First-principles data

TASK gives GaAlK2S4 (C2) (in the Rb2AlGaS4 lattice) (remark: doubtful) a hole mass (harmonic mean over directions) of 2.282 m_e.

r2SCAN predicts that IrHfSr2O6 (C2/m) has a longitudinal speed of sound in a polycrystal of 5.540 km/s, a transverse speed of sound in a polycrystal of 2.510 km/s and an elastic Debye temperature of 358.8 K.

LDA predicts that HfAg5 (P4/mmm) has a volume of 16.7 Å³/atom.

PBEsol predicts that Cr2MoVC2 (Pm) has a lowest optical phonon at the zone centre (negative if imaginary) of 167.2 cm⁻¹.